First-principles data

With PBEsol, we obtain for a neutral vacancy on the In sublattice in Ti2InN MAX phase a change in total cell magnetization due to one vacancy of 0.00 μB. With r²SCAN+U+rVV10, we obtain for the (10-1) facet of β′-molybdenum trioxide (P21/c) a surface energy per unit area of 0.53 J/m^2. With r²SCAN+U+rVV10, we obtain for CaMoO3 (Pnma) a net magnetic moment μ of 0.00 Bohr magnetons per atom. Calculations on a vacancy on the Na sublattice in KNaPrNbO5 (P4/nmm) with the study of a defect in HSE06 (on r²SCAN's structures) (remark: 4f levels left out) yield a HSE06 donor charge transition level below the conduction band minimum of 3.72 eV, an acceptor transition level of the defect above the valence band maximum (HSE06) of 1.09 eV and a HSE06 ionization energy of the deepest defect level, measured from the nearer band edge of 1.09 eV. With r²SCAN, we obtain for ThCu2Zn9 (I41/amd) a volumetric mass density of 8.74 g/cc, a formation energy with respect to competing phases of -25 meV atom⁻¹, an atomization energy per atom of 2.51 eV per atom and a N(EF) of 0.19 per eV per atom. Experiment gives V3Si (Pm-3n) a band gap of 0 eV (a metal, no gap). Calculations on V3Si (trivanadium silicide) (P42/n) with r²SCAN yield a calculated VBM–CBM gap of 0.00 eV. With r²SCAN, we obtain for α-neodymium metaborate a volumetric mass density of 4.46 g/cc and a formation energy with respect to competing phases of 11 meV atom⁻¹. With G0W0 from r²SCAN (with r²SCAN's spin-orbit coupling added), we obtain for Sr6Si2O (P21/c) a smallest direct bandgap in single-shot GW (G₀W₀) with spin–orbit effects of 0.81 eV and a calculated energy difference between the lowest direct and fundamental quasiparticle gaps (G₀W₀ including spin–orbit coupling) of 0.05 eV.